Computed values

r2SCAN run on MgIr8 (I4/mmm), (110) surface, 11.5 Å film finished: electronic DOS in a window of about ±0.2 eV centered on the Fermi energy = 1.057 states/eV per atom
HSE06 run on AgSnInSe3 (#63), (0 1 0) face, 13.4-Å-thick slab finished: calculated minimum vertical band gap = 1.755 eV
PBEsol+DMFT run on Fe4Al3, (001) film, about 10 Å thick ({100} on the underlying cubic axes), with In for the outermost Al finished: largest screened d-shell local moment in the paramagnetic phase = 1.841 Bohr magnetons, largest equal-time local magnetic moment of any d shell = 2.332 Bohr magnetons
PBEsol run on CoAg2Cu3 (#164), (10-10) face, 9.2-Å-thick slab finished: specific surface energy = 1.33 J/m2
r²SCAN+rVV10 run on Sr2PtH4 (#139), Rh_Pt defect, 1-in-5 replacement (remark: doubtful: differences from other cells or methods may come from unequal k-meshes, smearings or other settings) finished: maximum spin magnetic moment on a single atom = 0.602 Bohr magnetons
r²SCAN+rVV10 run on HfSeH2 (R-3m), sheet, 1 layer finished: electron affinity = 4.67 eV
PBEsol run on ZrAgAl (#63), (1 1 0) face, 9.1-Å-thick slab finished: specific surface energy = 1.84 J/m2
r2SCAN run on Zn3GeTe2F6 (C2), neutral F interstitial, 36-atom cell finished: calculated HOMO-LUMO gap = 1.013 eV
PBEsol run on LaIrAl (#62) finished: electronic DOS in a window of about ±0.4 eV centered on the Fermi energy = 0.585 states/eV per atom
r2SCAN run on TaPtCu4 (#216) finished: electronic DOS in a window of about ±0.4 eV centered on the Fermi energy = 0.422 states/eV per atom
r²SCAN+rVV10 run on rhombohedral BiFeO3 (R3c), Pt substituting for Fe, 1 in 8 finished: ΔE_sub = 3.98 eV
HISS+SOC run on Sr2SbBr (#141) finished: calculated band-gap energy = 1.81 eV